[DFT-LDA] sliding vdW homobilayer of GaS (0° twist, initial stacking AbbA BccB, final stacking AbbA CaaC), under a vertical pressure of 4 GPa, sites lettered from the bottom, anions in capitals (remark: the same calculation in r2SCAN+rVV10 missed its lab check): shear domain-wall width w from the Frenkel-Kontorova (FK) model = 2.34 nm